Computed values

an isolated slab with 8 metal-atom layers built from bulk P21/c HfO2 in the (011) orientation (1×2 cell, bare) was studied in r2SCAN+rVV10 (remark: not checked against measurements), where its specific surface energy (mean of both faces) equals 1.98 J m-2, its excess energy over the monoclinic bulk crystal (space group P21/c) equals 576.8 meV per cation and its absolute electrostatic potential energy difference between the vacuum regions on either side of the slab equals 0.00 eV.
an isolated slab with 8 metal-atom layers built from bulk P21/c ZrO2 in the (-101) orientation (with 2 H2O taken up on each face per 35 Å² cell) was studied in PBEsol on r2SCAN+rVV10 geometries (remark: the same calculation in r2SCAN+rVV10 missed its lab check), where its specific surface energy (mean of both faces, relative to the crystal and free H2O at 0 K) equals 0.07 J m-2 and its mean H2O uptake energy per molecule, relative to the adsorbate-free film (negative if downhill) equals -1.404 eV.
Within r2SCAN+rVV10, an unsupported 6-cation-layer (010) slab cleaved from ferroelectric o-Hf0.5Zr0.5O2 (Pca21) (polar axis c, Hf and Zr in alternate planes, with 1 × (O replaced by 2 Cl) on each face per 27 Å² cell) (remark: not checked against measurements) is found to have a specific surface energy (mean of both faces, relative to the crystal and free HCl and H2O at 0 K) of 1.18 J m-2, an E − E_ref (ref.: bulk monoclinic P21/c with isolated HCl and H2O at 0 K) of 363.7 meV per cation, a ΔE_bulk of the parent phase relative to the m-phase (P21/c) of 38.7 meV per cation, a substitution energy per O replaced with 2 Cl, relative to the clean slab, with HCl as reactant and H2O as by-product (negative if exothermic) of -1.700 eV, an absolute electrostatic potential energy difference between the vacuum regions on either side of the slab of 0.00 eV and an ionisation energy change ΔIE from the bare film (bulk band-edge reference, two-face average) of 1.16 eV.